DFT results

La2RhAs2 (P63/mmc), (11-20) surface, 8.5 Å film
functional: SOGGA
D(E) averaged from about 0.2 eV below to about 0.2 eV above E_F: 0.722 states/eV per atom

In2AlF6 (010) (#12), thickness t = 7.2 Å
functional: DFT-r2SCAN
D(E) averaged from about 0.2 eV below to about 0.2 eV above E_F: 0.053 states/eV per atom

Ir2MnTe6, (010) film, about 8 Å thick (on the ordered crystal's own axes)
functional: DFT-r2SCAN
D(E) averaged from about 0.2 eV below to about 0.2 eV above E_F: 0.464 states/eV per atom
spin polarisation near the Fermi level: 14.63 %
maximum site-projected spin moment: 3.710 μB

TaSi2C3 (100) (#119), thickness t = 4.8 Å
functional: MS1
D(E) averaged from about 0.2 eV below to about 0.2 eV above E_F: 0.375 states/eV per atom

BaPdGe (001) (#198), thickness t = 13.5 Å
functional: DFT-PBEsol
D(E) averaged from about 0.2 eV below to about 0.2 eV above E_F: 0.506 states/eV per atom

Mg2Ni4C (001) (#141), thickness t = 16.8 Å
functional: BEEF-vdW
D(E) averaged from about 0.2 eV below to about 0.2 eV above E_F: 0.641 states/eV per atom

Ag3Cu2Al2 (11-20) (#160), thickness t = 4.2 Å
functional: DFT-PBEsol
D(E) averaged from about 0.2 eV below to about 0.2 eV above E_F: 0.474 states/eV per atom

Zr6Zn5In (Immm), (001) surface, 19.6 Å film
functional: HSEsol
D(E) averaged from about 0.2 eV below to about 0.2 eV above E_F: 0.570 states/eV per atom